α-cristobalite SiO₂(101) with a surface NH₂ density of 4.9 nm⁻², etch step (*O)3SiF + HF(g) + H2O(g) → (*O)2SiF2 + *OH + H2O(g) (HF breaking the Si-O back bond, with H2O as the proton's relay), 1.63 nm² cell by transition-state theory on HSE06-D3(BJ)//r²SCAN+rVV10 (remark: r2SCAN+rVV10 missed its lab check on barriers; a proton is already shared or passed in the adsorbed state; other bonds change too; the surface is metastable, as it has a lower form) => log₁₀[k(25 °C)/s⁻¹] for reaction from the adsorbed complex -12.1, log₁₀[k(250 °C)/s⁻¹] for reaction from the adsorbed complex -1.6, log₁₀[k(600 °C)/s⁻¹] for reaction from the adsorbed complex 4.0
β-Si₃N₄(0001) surface with 6.0 NH₂/nm² and 6.0 NH/nm², reaction Ni(CO)4 → Ni(CO)3* + CO (neutral ligand's displacement), 1.50 nm² cell by transition-state theory on r²SCAN+rVV10 (remark: not checked against measurements) => lg(k/s⁻¹), adsorbed state → TS, at 300 °C 4.0, lg(k/s⁻¹), adsorbed state → TS, at 400 °C 5.5